DFT results

According to r²SCAN-L, a vanadium dopant on a Ta site in TaS2 (space group R-3m) (1 in 8) (remark: doubtful) has a total spin magnetic moment of the cell of 2.682 Bohr magnetons. At the GGA-PBEsol level, a Ba dopant on a Cs site in CuAgCs2Br6 (space group I4/mmm) (25% Ba) (remark: doubtful: the moment doesn't fit the electron count, so bands are partly filled on this k-mesh) shows a total spin magnetic moment of the cell of 1.11 Bohr magnetons and a highest spin moment of any atom of 0.178 Bohr magnetons. According to r²SCAN+rVV10, a Fe dopant on a Zn site (site 1 of 3) in Zn3BPO7 (space group Cm) (1 in 12) has a total spin magnetic moment of the cell of 4 Bohr magnetons and a highest spin moment of any atom of 3.494 Bohr magnetons. At the PBEsol+U level, a Cl dopant on an O site (site 1 of 2) in TaFeMg2O6 (space group R3) (16.7% Cl) (remark: not the ground state) shows a total spin magnetic moment of the cell of 4 Bohr magnetons and a highest spin moment of any atom of 3.731 Bohr magnetons. At the PBEsol+D3 level, a neutral La vacancy in LaOH (space group R-3m) (24-atom cell) shows a total spin magnetic moment of the cell of 1 Bohr magnetons and a highest spin moment of any atom of 0.079 Bohr magnetons. According to GGA-PBEsol, Pt substituting for Zn in zinc-blende ZnSe (space group F-43m) (1 in 16) has a total spin magnetic moment of the cell of 1.998 Bohr magnetons and a highest spin moment of any atom of 0.719 Bohr magnetons. At the r²SCAN+D3(BJ) level, a Te dopant on an I site (5-fold site) in CaCsI3 (space group Cmcm) (1 in 18) shows a total spin magnetic moment of the cell of 1 Bohr magnetons and a highest spin moment of any atom of 0.650 Bohr magnetons. At the GGA-PBEsol level, a Nb dopant on a vanadium site (site 1 of 4) in V2O3F3 (space group P1) (1 in 12) shows a total spin magnetic moment of the cell of 6 Bohr magnetons and a highest spin moment of any atom of 0.665 Bohr magnetons. At the SCAN+rVV10 level, a neutral Sc vacancy in Na2YScSe4 (space group P2/m) (32-atom cell) (remark: doubtful: the moment doesn't fit the electron count, so bands are partly filled on this k-mesh) shows a total spin magnetic moment of the cell of 2.66 Bohr magnetons and a highest spin moment of any atom of 0.267 Bohr magnetons. At the GGA-PBEsol level, a Sr dopant on a Gd site in zircon-type VGdO4 (1 in 6) shows a total spin magnetic moment of the cell of 34 Bohr magnetons and a highest spin moment of any atom of 6.873 Bohr magnetons. According to GGA-PBEsol, an As dopant on a Mo site (site 2 of 2) in Mo2Zn3O9 (space group P21/m) (1 in 4) has a total spin magnetic moment of the cell of 0.995 Bohr magnetons and a highest spin moment of any atom of 0.162 Bohr magnetons. According to r²SCAN+D3(BJ), a Br dopant on a S site (site 3 of 3) in Mo2S3Se (space group P-6m2) (1 in 18) has a total spin magnetic moment of the cell of 0.998 Bohr magnetons and a highest spin moment of any atom of 0.212 Bohr magnetons. At the r²SCAN-L level, a Se dopant on an Al site in delafossite AlCuO2 (space group R-3m) (1 in 7) shows a total spin magnetic moment of the cell of 0.999 Bohr magnetons and a highest spin moment of any atom of 0.390 Bohr magnetons. At the r2SCAN meta-GGA level, a neutral Na vacancy in Na2CsH2F (space group Immm) (30-atom cell) shows a total spin magnetic moment of the cell of 0.995 Bohr magnetons and a highest spin moment of any atom of 0.126 Bohr magnetons. According to r2SCAN meta-GGA, a neutral O vacancy (next to 1 Ca and 5 Mg) in VMg6CaO8 (space group P4/mmm) (32-atom cell) has a total spin magnetic moment of the cell of 6 Bohr magnetons and a highest spin moment of any atom of 2.372 Bohr magnetons. At the r2SCAN meta-GGA level, the neutral As self-interstitial in AlGaAs2 (space group Pm) (48-atom cell) shows a total spin magnetic moment of the cell of 1 Bohr magnetons and a highest spin moment of any atom of 0.181 Bohr magnetons.